Computed values

## wurtzite ZnO (space group P63mc, no. 186), Mg(Zn)-Vac(Zn) complex, charge 0, spin 1, about C1 symmetry, nucleus: Zn with 4 O at 1.94 to 2.01 Å, 2.01 Å from the atom with the most spin
PBEsol on HSE06 geometries results
zinc-67 nuclear quadrupole coupling constant (NQCC): 12.0 MHz
local spin population from Voronoi analysis: 0.015 electrons

## indium gallium zinc oxide InGaZnO4 (space group P2/m, no. 10), Os(Ga) defect, Ga and Zn ordered in rows, charge +2, spin 1/2, about Cs symmetry, nucleus: Zn with 4 O at 1.92 to 2.05 Å, 3.26 Å from the atom with the most spin, mean of 2 alike
DD-PBE0 on HSE06 geometries results
zinc-67 nuclear quadrupole coupling constant (NQCC): 13.7 MHz
local spin population from Voronoi analysis: 0.004 electrons

## c-Si, Zn(Si)-Zn(Si) complex, charge 0, spin 1, about D3d symmetry, nucleus: Zn with 3 Si at 2.38 Å and 1 Zn at 2.80 Å, part of the defect, 2.38 Å from the atom with the most spin, mean of 2 alike
DD-PBE0 on HSE06 geometries results
remark: the ground state is unsure; probably depends on the cell's size
zinc-67 nuclear quadrupole coupling constant (NQCC): 52.0 MHz
local spin population from Voronoi analysis: 0.103 electrons

## wurtzite GaN, Zn(Ga) defect, charge 0, spin 1/2, about Cs symmetry, nucleus: Zn with 4 N at 1.98 to 2.15 Å, part of the defect, 2.15 Å from the atom with the most spin
DD-PBE0 on HSE06 geometries results
zinc-67 nuclear quadrupole coupling constant (NQCC): 36.0 MHz
local spin population from Voronoi analysis: 0.034 electrons